| formula | space group | case | theory | remark | result |
|---|---|---|---|---|---|
| ordered Hf0.5Zr0.5O2 | Pc | N-Al pair (N_{O}–Al_{Zr}), polar orthorhombic phase, Hf and Zr in alternate (001) planes, charge +3, spin 1/2, on the O site with 1 Hf and 2 Zr at a mean 2.11 Å, about C1 symmetry, nucleus: Zr with 7 O at 2.09 to 2.30 Å, 3.01 Å from the atom with the most spin | PBEsol on HSE06 geometries | - | ⁹¹Zr quadrupole coupling constant CQ 21.6 MHz; Voronoi atomic spin population ρ 0.004 electrons |
| monoclinic ZrO2 | P21/c | Sr on Zr's site next to Ta on Zr's site, charge -2, spin 1/2, about C1 symmetry, nucleus: Zr with 7 O at 2.06 to 2.27 Å, 3.42 Å from the atom with the most spin | r²SCAN on HSE06 geometries | not checked against measurements | ⁹¹Zr quadrupole coupling constant CQ -23.0 MHz |